Compound  Space group  System  Theory  Remark  Result
added Ge atom in a-ZrO2  -  charge state +3, averaged over the lowest-energy site in each cell  DFT (r2SCAN)  this method missed its lab check; a learned potential made the glass; charge or spin leaves the guest in some cells  d_min(Ge–X), X = any neighbouring atom 1.79 Å
beta-Ga2O3  C2/m  Li on Ga's site next to N on O's site, charge +1, spin 1, on the Ga site with 4 O at a mean 1.84 Å and the O site with 3 Ga at a mean 1.91 Å, about C1 symmetry, nucleus: Ga with 4 O at 1.83 to 1.85 Å, 3.99 Å from the atom with the most spin  hybrid DFT (HSE06)  -  nuclear quadrupole coupling constant (NQCC) of gallium-69 16.8 MHz; EFG asymmetry parameter η 0.66; spin density integrated over the atom's Voronoi cell 0.002 electrons; s-orbital spin population in the atom's PAW sphere 0.001 electrons; p-projected spin magnetization within the atom's PAW sphere 0.002 electrons; d-orbital spin population in the atom's PAW sphere 0.001 electrons
initially clean GaAs(110) with 1.5 Cl atoms added per nm²  -  recoil ejection of Cl from the surface, outermost Cl coordinated to 1 Ga of the surface, one run after a 4.538 eV kick straight out along the normal, lateral cell area 1.35 nm², 0 K  r2SCAN molecular dynamics  -  upward displacement of the Cl atom at 10.45 fs 0.51 Å; upward displacement of the Cl atom at 22.91 fs 1.04 Å; upward displacement of the Cl atom at 37.57 fs 1.56 Å; upward displacement of the Cl atom at 55.09 fs 2.08 Å; upward displacement of the Cl atom at 72.19 fs 2.50 Å; upward displacement of the Cl atom at 99.52 fs 3.08 Å
alpha-Al2O3  R-3c  Ge on Al's site next to a vacancy of O, net spin 0 μB at charge +3 and 1 μB at charge +2, in a metastable form at charge +3  hybrid DFT (HSE06)  one charge is never the lowest (negative U); the pair isn't bound at some charges; such values missed their lab check  energy released on relaxing charge state +3 from the equilibrium geometry of charge state +2 to its own 1.68 eV; Huang–Rhys factor in charge state +3, starting from the geometry of charge state +2 38; ħω_eff, charge state q = +3, along the +3/+2 configuration coordinate 38 meV; energy released on relaxing charge state +2 from the equilibrium geometry of charge state +3 to its own 1.75 eV; Huang–Rhys factor in charge state +2, starting from the geometry of charge state +3 39; ħω_eff, charge state q = +2, along the +3/+2 configuration coordinate 38 meV
near-interfacial V_O in an amorphous La2O3/SiO2 bilayer, both layers amorphous  -  0.1 Å from interface 2 in a-SiO2, coordinated by 2 La and 1 Si  DFT (r2SCAN)  one site in one model; a metastable level in HSE06; not converged with the cell's size; the same calculation in HSE06 missed its lab check  (+1/0) charge transition level above the VBM of amorphous La2O3 1.99 eV
thermal ALD of Ni2Al3 on Al-terminated Ni2Al3(10-11) using Ni(CH2CHCH2)2 and then AlH(CH3)2  -  doses: 10 Pa for 2 s then 100 Pa for 10 s, with 5 s purges  a mean-field microkinetic model on r2SCAN+rVV10//rev-vdW-DF2 (worse than guessing on published processes)  this model missed its lab check; growth from the precursor alone may be false; the precursor already loosens a ligand as it lands; the model has no sink for the precursor's carbon, so any that stays limits growth; growth, off the film's composition, with solid Al4C3 favoured; the co-reactant alone keeps depositing its own metal; not yet steady  net per-cycle Al growth at 100 °C 7.5 atoms/nm²; net per-cycle Ni growth at 100 °C 1.4 atoms/nm²
Br diffusion along the Rh(111)/Al-terminated α-Al2O3(0001) coincidence interface  -  periodic interface cell with 3:1 surface cells, 30° between the lattices, Al2O3 strain -2.2% × -2.2%  DFT-PBEsol  the same calculation in r2SCAN missed its lab check; an idealized interface; the cell's two interfaces act on each other across the thin layer  Br_Rh–V_Rh pair migration barrier along [-101] 2.28 eV; Br_Rh–V_Rh pair migration barrier along [1-21] 2.28 eV
β-Si3N4(0001) with 6.0 NH2 and 6.0 NH per nm²  -  band of the C-C stretch of CH3 bonded to C (mixed with the Si-N stretch of NH bonded to Hf and Si; N-C stretch of CH2 bonded to C and N; the lower in wavenumber of 2 such; one mode per cell) at the reacting site before the step N-Hf(NH2)(NEtMe)2* + NH3 → N-Hf(NH2)2(NEtMe)* + HNEtMe (earlier: Hf(NEtMe)4 binds at N-H and loses NEtMe as HNEtMe, then NH3 replaces the grafted group's NEtMe with NH2, releasing HNEtMe), 1.5 nm² cell  DFT-PBEsol  not checked against measurements; rough, from few k-points  IR intensity per cell summed over both in-plane directions 51 km/mol
P_Si–H complex near the Si(001)/Si4O5N2 interface  -  in the silicon, 7.7 Å away from interface 1  HISS  one site in one model; its depth differs with its charge; not checked against measurements  Eb(H) at constant q = +1 (vs. free H atom, Eb > 0 means bound) 0.64 eV; Eb vs. free H atom (EF = EV of Si, positive if bound) 1.28 eV
polar orthorhombic (Pca21) HfO2 with La on 6.25% of the cation sites and compensating vacancies on 1.56% of the O sites  -  (001) film at -3% biaxial strain, one quasi-random Hf30La2O63 cell, uniform polarization reversal with the polar and spacer layers swapping roles  HSE06 on r2SCAN+rVV10 geometries  not checked against measurements  polarization switching barrier 77.6 meV per formula unit
F-43m phase of GaSb with Se-for-Sb substitution at 6.25% of the Sb positions (doping level 1.1×10²¹ cm⁻³)  -  regular array of uncharged dopant atoms, r2SCAN+rVV10-optimized cell of the undoped host, spin-orbit effects omitted  LAK on r2SCAN geometries  not checked against measurements  Ω_cell × rms electron–dopant matrix element Mkk′ for k and k′ 1.03 Å⁻¹ apart at 0.17 eV from the band edge 92 eV Å³
Cl diffusion along the bcc Mo Σ5[001](210) STGB  -  -  RPBE  the same calculation in r2SCAN missed its lab check; may depend on the cell's width  ΔE for moving the solute from its most stable bulk Mo site to the segregation site (negative = downhill) -2.36 eV
ceria (cerium dioxide)  -  interstitial Au atom (Au_i)  r2SCAN with HSE06 band edges  a further charge may be stable; a lower state may be missing  most positive stable charge state 5 e; lowest charge state that is stable 0.00 e
zircon (ZrSiO4)  -  Re substituting for Zr (Re_Zr)  DD-RSH-CAM  the carriers may be the host's own; a charge may not be stable  lowest charge state that is stable -3 e
ordered Ga0.875Al0.125As  F-43m, no. 216  interstitial Ta atom (Ta_i), atomically ordered alloy, growth limit most favourable to defect formation, tantalum chemical potential of -0.51 eV measured from the element  r2SCAN with HSE06 band edges  a lower state may be missing; not checked against measurements  formation energy in the +3 charge state with the Fermi level at the valence band maximum 3.05 eV; formation energy in the +2 charge state with the Fermi level at the valence band maximum 2.89 eV; formation energy in the +1 charge state with the Fermi level at the valence band maximum 3.65 eV; formation energy in the 0 charge state with the Fermi level at the valence band maximum 4.85 eV; formation energy in the -1 charge state with the Fermi level at the valence band maximum 6.43 eV; defect formation energy E^f for a mid-gap Fermi level 4.37 eV
bare tetragonal SrTiO3(001), SrO-ended  -  ordered monolayer of the carboxylic acid C13H26O2 (R-COOH → RCOO* + H*, R = dodecyl, H* on a surface anion), grafting density 3.3 molecules/nm², 1 per simulation cell  optB88-vdW on rev-vdW-DF2 geometries  this kind of calculation missed its lab check; such changes were mostly too negative  ΔΦ (vacuum level shift, no band bending) 1.52 eV